Calculated properties

Within HSE06-D3(BJ)//r2SCAN+rVV10, the etch step (*Ge)SiH(OH)2 + HCl(g) → *GeH + SiHCl(OH)2(g) (HCl breaking the last Si-Ge back bond) on Ge(111), with one H on each top Ge atom (1.25 nm² cell) (remark: not checked against measurements) is found to have an E_ads = E(surface + reactant) − E(surface) − E(reactant) of -0.35 eV, an E_rxn (non-interacting products minus non-interacting reactants) of -0.54 eV, a ΔE_rxn from isolated reactants to adsorbed products (before desorption) of -0.85 eV and an energy required to desorb the volatile reaction product of 0.31 eV.
Within r2SCAN ΔSCF on r2SCAN+rVV10 geometries, a surface O atom (bonded to 3 Zr, and to Si of the adsorbate; 0.8 Å below the adsorbate-free surface's top heavy atom) beside intact adsorbed SiH3(NiPr2) on hydroxylated monoclinic ZrO₂(1̄11) surface (4.5 bridging OH/nm²) (coverage 0.75 per nm²) (remark: its lab check passed, but had no case like this; a bond of the surface opens) is found to have an O 1s BE (vs. E_vac of the adsorbate-free surface, one-point calibration to experiment) of 534.95 eV, an O 1s binding energy shift relative to the substrate peak of 0.29 eV, an initial-state contribution to the O 1s core-level shift relative to the substrate peak of 0.08 eV and a ΔBE_final(O 1s) vs. substrate peak of 0.21 eV.
A vanadium atom occupying an yttrium lattice site in cubic Y₂O₃ (charge +2, on the Y site with 6 O at 2.25 to 2.33 Å) was studied in r²SCAN (remark: such values missed their lab check, which had only other elements), where its Y 3d ΔBE (initial state, defective minus perfect crystal, 2-atom average at 3.6 Å from the defect center) equals 0.45 eV, its mean Y 3d BE shift vs. defect-free bulk in the initial-state approximation (2 atoms 3.7 Å from the defect centre, lower-valued of 2 groups at this distance) equals 0.53 eV, its initial-state Y 3d core-level binding energy shift relative to the pristine crystal, averaged over 2 atoms at 3.7 Å from the defect center (higher value of 2 inequivalent site types at that distance) equals 0.64 eV, its Y 3d ΔBE (initial state, defective minus perfect crystal, 4-atom average at 3.9 Å from the defect center) equals 0.65 eV and its Y 3d ΔBE (initial state, defective minus perfect crystal, 2-atom average at 4.0 Å from the defect center) equals 0.76 eV.
Within (RPA+rSE)@PBEsol//r2SCAN+rVV10, the reaction HF(g) → HF(surface, split or whole) on (11̄02)-oriented α-Al₂O₃ with 6.6 HF/nm² adsorbed on a previously adsorbate-free surface (1.22 nm² cell) (remark: not checked against measurements) is found to have a mean reaction energy between zero coverage and this coverage of -2.17 eV.
Within r²SCAN, a Ga atom (bonded to 4 O; 3.80 Å from the defect) at an O vacancy holding two H (charge +2; as one H on metal and a hydroxyl; the missing O was bonded to 1 In and 2 Ga; nearest metals Ga at 1.9 Å, In at 2.2 Å, Ga at 2.5 Å, Ga at 2.8 Å and Ga at 3.6 Å) in amorphous In-Ga oxide (In:Ga = 1:2) (remark: such values missed their lab check; a learned potential made the glass) is found to have a quadrupole interaction constant C_Q of the ⁷¹Ga nucleus of 20.5 MHz and an asymmetry parameter η of the electric field gradient tensor of 0.57.
Al adatom on Mo(110) precovered with 14.3 Al atoms per nm² (1.12 nm² cell) was studied in RPBE//rev-vdW-DF2 (remark: the same calculation in rev-vdW-DF2 missed its lab check on clean surfaces), where its formation energy relative to the Al bulk phase equals 0.05 eV and its ΔE_ads relative to the clean surface (positive = weaker adsorption) equals 0.41 eV.
A Ga atom (bonded to 5 O at 1.81 to 2.20 Å) in amorphous indium gallium oxide with an atomic In:Ga ratio of 1:5 (defect-free, quenched sample 5) was studied in LAK on r2SCAN geometries (remark: such values missed their lab check; a learned potential made the glass; the sign means little, as η is near 1), where its quadrupole interaction constant C_Q of the ⁷¹Ga nucleus equals -23.4 MHz.
Within LAK on r2SCAN geometries, an O atom (bonded to 2 Ga and 1 Zn; 3.95 Å from the defect) at an O vacancy holding one H (charge +1; as H on metal; the missing O was bonded to 1 In, 1 Ga and 2 Zn; nearest metals Ga at 1.8 Å, Zn at 2.2 Å, In at 2.5 Å, Zn at 2.9 Å and Ga at 3.2 Å) in amorphous In-Ga-Zn oxide (In:Ga:Zn = 1:1:2) (remark: such values missed their lab check; a learned potential made the glass) is found to have a ¹⁷O NMR quadrupolar coupling parameter C_Q of 3.62 MHz.